Simulation summary

According to PBE, Au1 Ir1 Ni2 [Pmmm, #47] (at 1.5 GPa) has a V/N of 14 Å^3/atom.
According to PBE, Li6SiWS8 [P-42m] has an elastic stiffness constant C33 of 19.87 GPa and an elastic stiffness constant C44 of 1.67 GPa.
At the PBE level, Ge2 Hf1 Nb1 O8 [I-4m2, #119] shows a calculated bandgap energy of 0.0 eV.
According to PBEsol, Al1 Ga2 O6 Sc1 [R3, #146] has a calculated bandgap energy of 3.9 eV.
According to revPBE, Hf2 Se6 Ti1 [Immm, #71] has a magnetization M of 0.1 μB/atom.
At the PBE+D3(BJ) level, Bi1 Se2 [C2/m, #12] shows a calculated minimum direct energy gap of 0.681 eV.
According to PBEsol, InGaP2 [P3m1] (remark: doubtful) has an E_f of -0.3 eV atom⁻¹.
At the PBEsol level, HfV3O8 [Pmmm] (+3% biaxial strain in the (001) plane) (remark: doubtful) shows a DOS near E_F (about ±0.4 eV) of 0.578 states/eV per atom, a spin polarization near the Fermi level of 97.63 % and a total energy per atom referenced to zero strain of 30.78 meV/atom.
At the PBE+D3(BJ) level, S2 Se2 Sn1 Ta1 [P3m1, #156] shows a DOS near E_F (about ±0.2 eV) of 0.484 states/eV per atom.
According to PBE, Au1 Ni1 Sb1 Sn1 [P3m1, #156] has a ρ of 10.04 g/cm^3, an average nearest-neighbor distance ⟨d_NN⟩ of 2.670 Å, a cell parameter a of 4.183 Å, a lattice constant c of 5.416 Å and an average distance from the Sb site to its 6 nearest neighbors of 2.778 Å.
According to PBE, Co1 Ni1 Pd1 Pt1 [Cmmm, #65] (+1.5% uniaxial strain along [001], other dimensions held) has a DOS near E_F (about ±0.2 eV) of 1.286 states/eV per atom, a spin polarization near the Fermi level of -63.11 %, a max. atomic spin moment m_s of 1.959 μB, a total energy per atom referenced to zero strain of 3.155 meV/atom and an applied uniaxial stress (σ > 0 for tension) of 4.839 GPa.
According to r2SCAN+D3(BJ), Se4 Sn1 Zr1 [P-3m1, #164] (+2% biaxial strain in the (0001) plane) has a V/N of 27 Å^3/atom.
According to PET-OMat-S (machine-learned potential), an atomically thin sheet of Ge1 Se1 (+1.5% biaxial strain in its plane) (remark: doubtful: it relaxed to a cell whose proportions differ from the given one's by over 8%) has a total energy per atom referenced to zero strain of 2.788 meV/atom and an average in-plane stress (tensile positive) of 0.660 N/m.
According to PBEsol, Ge2 Rh2 Y1 [I4/mmm, #139] has a calculated bandgap energy of 0.0 eV.
At the PET-OMat-S+D3(BJ) (machine-learned potential) level, Pt1 S5 Se1 Sn2 [P3m1, #156] (remark: without LO-TO splitting) shows a highest Γ-point phonon frequency of 343 cm-1.
According to PBEsol, Ga2 In1 P3 [I-4m2, #119] has a cell parameter a of 3.937 Å, a lattice constant c of 16.84 Å, a ρ of 4.417 g/cm^3 and an average nearest-neighbor distance ⟨d_NN⟩ of 2.394 Å.